BeHgMg2S4 in R3m; HSE; lowest Γ-point phonon frequency excluding acoustic modes (imaginary reported as negative) 32.77 cm⁻¹
Ga3AlSbP3 in Pm; GGA-PBEsol (remark: doubtful: the gap is so narrow that the bands may be inverted); direction-averaged hole mass mh (harmonic mean) 0.186 m₀
Mg3Hf2TiIr3Ga3 in Imm2, biaxially strained by +1.2% in the (001) plane; vdW-DF2; strain energy per atom 0.359 meV atom⁻¹; mean in-plane stress (negative in compression) 0.322 GPa
Ag3SeF2 in Immm; r²SCAN+SOC; formation energy per atom -0.85 eV per atom
TiTaPtAl5 in Pmm2; PET-OMat-S (machine-learned potential); VRH shear modulus G 75.49 GPa; Hill-averaged Young's modulus 189.4 GPa; Poisson's ratio (Hill) 0.255; polycrystalline longitudinal sound velocity 5.594 km/s; transverse wave speed cT in a polycrystalline solid 3.209 km/s; Debye temperature (elastic) 422.7 K
Ga6PNSb4 in C222; MACE-MPA-0 (machine-learned potential); cell volume per atom 24.6 Å³/atom
ZrPd3Si2 in P6/mmm; PET-OMat-S (machine-learned potential); VRH shear modulus G 35.61 GPa; Hill-averaged Young's modulus 99.05 GPa; second-order elastic constant C11 173.8 GPa; second-order elastic constant C12 127.7 GPa; second-order elastic constant C13 131.4 GPa; second-order elastic constant C33 254.0 GPa
LaTi2Al4 in I4/mmm; MACE-MPA-0 (machine-learned potential) (remark: without LO-TO splitting); highest-frequency Γ mode without LO–TO splitting 267 cm⁻¹
AgIn2PS2 in I-4m2; LDA; second-order elastic constant C33 87.80 GPa; second-order elastic constant C44 25.51 GPa; Poisson's ratio (Hill) 0.370; polycrystalline longitudinal sound velocity 4.430 km/s; transverse wave speed cT in a polycrystalline solid 2.014 km/s; Debye temperature (elastic) 234.4 K
Au4Zr2Se3S3 in Cm; HSE; calculated band gap 1.33 eV
niobium trialuminide (NbAl3) in Pm-3m; GGA-PBEsol (remark: without LO-TO splitting); highest-frequency Γ mode without LO–TO splitting 346 cm⁻¹
CsLiCdTe2 in I-4m2; HSE; calculated band gap 2.37 eV
TeSeO6 in R-3, 1 + 1 superlattice; r²SCAN; cell volume per atom 10.4 Å³/atom
Tl4AgBr3I2 in C2/m; GGA-PBEsol (remark: without LO-TO splitting); highest-frequency Γ mode without LO–TO splitting 126 cm⁻¹
CdHg2Se3 in P3m1; r²SCAN; cell volume per atom 29.3 Å³/atom
AgCuAl2Te4 in I-4, biaxially strained by +3% in the (100) plane; GGA-PBEsol; strain energy per atom 9.272 meV atom⁻¹; mean in-plane stress (negative in compression) 1.710 GPa
AgTaCl6 in R-3, at 0.5 GPa; rev-vdW-DF2 (remark: without LO-TO splitting); highest-frequency Γ mode without LO–TO splitting 371 cm⁻¹
HfScRh2Cu2Si4 in C222; PET-MAD-S 1.6 (machine-learned potential); formation energy per atom -0.74 eV per atom
ScPt2Zn in I4/mmm; PET-MAD-S 1.6 (machine-learned potential); second-order elastic constant C44 71.37 GPa; Poisson's ratio (Hill) 0.333; polycrystalline longitudinal sound velocity 4.262 km/s; transverse wave speed cT in a polycrystalline solid 2.132 km/s; Debye temperature (elastic) 284.5 K
Cs3SeO4H in P-43m; r²SCAN+D4; cell volume per atom 25.0 Å³/atom
Au2CrO2 in P-3m1, +1% biaxial strain in the (0001) plane; GGA-PBEsol; cell volume per atom 12.9 Å³/atom
ScPd2Ag in P4/mmm, at the lattice parameters of ScPd2Cu; GGA-PBEsol; resistivity–mean free path product in the basal plane 44.13 10⁻¹⁶ Ω m²; ρλ along the c-axis 52.02 10⁻¹⁶ Ω m²
Mg3Ir2Ag in P4/mmm; r²SCAN; lattice constant a 3.183 Å; lattice constant c 9.293 Å; density ρ 9.968 g/cm³; mean distance to the closest neighbouring atom 2.689 Å
Ruddlesden-Popper Ba2ZrO4, strained +6.75% in shear between [110] and [001]; HSE; calculated Eg^dir 4.734 eV; strain energy per atom 11.62 meV atom⁻¹; tangential stress 3.317 GPa
A15 Ta3Au in Pm-3n, +1% uniaxial strain along [001], other dimensions held; GGA-PBEsol (remark: without LO-TO splitting); highest-frequency Γ mode without LO–TO splitting 206 cm⁻¹
BeZn3SeTe3 in Amm2; PET-MAD-S 1.6 (machine-learned potential); formation energy per atom -0.63 eV per atom
Pb7S3Se4 in R3m; GGA-PBEsol; lattice constant a 4.254 Å; lattice constant c 72.92 Å; density ρ 8.120 g/cm³; mean distance to the closest neighbouring atom 2.996 Å
TiNbGa2 in P4/mmm; AM05; formation energy per atom -0.45 eV per atom
Ni9InSb2 in P-3m1; rVV10; cell volume per atom 13.3 Å³/atom
NiZn2Si in I-4m2; PET-OMat-S (machine-learned potential); VRH shear modulus G 19.38 GPa; Hill-averaged Young's modulus 55.04 GPa; second-order elastic constant C11 179.0 GPa; second-order elastic constant C12 88.87 GPa; second-order elastic constant C13 79.57 GPa; second-order elastic constant C33 178.1 GPa
Ag3AsS2Te2 in C2; MACE-MPA-0 (machine-learned potential); bulk modulus 33 GPa
BaCdF4 in Cmc21; HSE; calculated band gap 5.77 eV